r²SCAN-D4//ωB97X-D3(BJ) run on gaseous Mo(CO)5(PH3), name: pentacarbonyl(phosphine)molybdenum (remark: not checked against measurements) finished: vertical ionization energy = 8.24 eV, adiabatic ionization energy = 8.02 eV, vertical electron affinity = 0.47 eV
B2GP-PLYP-D3(BJ)//ωB97X-D3(BJ) run on gaseous Sb2, name: diantimony (remark: not checked against measurements) finished: vertical ionization energy = 8.59 eV, adiabatic ionization energy = 8.35 eV, vertical electron affinity = 1.03 eV, adiabatic electron affinity = 1.24 eV, anion vertical detachment energy = 1.55 eV